Computed values

formula  space group  system  theory  remark  result
trigonal IrSF  P3m1  free-standing 2D crystal, 1-layer  rVV10  -  enthalpy of formation -0.8 eV atom⁻¹
Ru5Rh  -  (100) film, about 12 Å thick ({10-11} on the underlying hexagonal axes), with Ni for the outermost Ru  DFT-PBEsol  -  WF 5.1 eV
Sc2InAlN4  P4/mmm  -  DFT-r2SCAN  -  average volume per atom 11 Å³ per atom
CsCl2  P-1  neutral Cl vacancy (1-fold site), 30-atom cell  DFT (LDA)  -  cell spin magnetic moment 1 Bohr magnetons; maximum local spin moment 0.527 Bohr magnetons
Al5GaPAs2Sb3  Cm  -  DFT-r2SCAN  -  conduction-band effective mass 0.14 m0
triclinic Ti2Sn3Se10 (titanium tin selenide)  P-1  Te on the Se site (site 2 of 5), 1 of 20 replaced  DFT (LDA)  -  density of states within about 0.4 eV of the Fermi energy 0.402 states/eV per atom
Pt4Se5STe2  P1  -  HSE06+D3(BJ)  -  calculated band-gap energy 0.0 eV
rhombohedral CsAcS2 (cesium actinium sulfide)  R3m  neutral S monovacancy (site 2 of 2), 28-site supercell, all Δμ = 0 relative to the elemental phases  DFT-PBEsol  doubtful  defect formation enthalpy ΔHf 4.7 eV
monoclinic Ca5MnP4 (calcium manganese phosphide)  Cm  (010) surface plane, 8.1 Å slab  DFT-r2SCAN  not the ground state  ionization potential 3.3 eV
InAl3P2Sb2  Cm  -  DFT-PBEsol  -  GH 32.28 GPa; Hill-averaged Young's modulus 82.54 GPa; maximum zone-centre vibrational frequency of the computational cell 412.8 cm^-1; Hill-averaged Poisson ratio 0.279; empirically predicted hardness HV 4.874 GPa; speed of sound (longitudinal, polycrystalline) 5.114 km s⁻¹
tetragonal Pt-Al compound PtAl5  I4/mcm  -  DFT-r2SCAN  -  density of states within about 0.4 eV of the Fermi energy 0.219 states/eV per atom
famatinite Cu3SbS4  I-42m  Si substituting for S, 1 in 16  DFT-r2SCAN  -  unit-cell edge length a 5.370 Å; lattice constant c 10.79 Å; average distance from the dopant site to its 4 nearest neighbors 2.388 Å; volumetric strain based on volume per atom 0.399 %
rhombohedral ZnHfN2 (zinc hafnium nitride)  R-3m  -  vdW-DF3-opt1  doubtful: it includes the strain energy of another functional's geometry  enthalpy of formation -1.1 eV atom⁻¹
ZrTe  P-6m2  Ag substituting for Zr, 1 in 18  rev-vdW-DF2  -  density of states within about 0.4 eV of the Fermi energy 0.441 states/eV per atom
tetragonal BaPb3Cu4Te8 (barium lead copper telluride)  I4mm  -  DFT-PBEsol  -  average volume per atom 28 Å³ per atom
tetragonal LaFeCoB2 (lanthanum iron cobalt boride)  I-4m2  (100) surface plane, 5.4 Å slab  DFT-r2SCAN  -  average nearest-neighbor distance ⟨dNN⟩ 2.130 Å; distance between the top and bottom atomic planes of the slab 4.040 Å; shortest interatomic distance 1.872 Å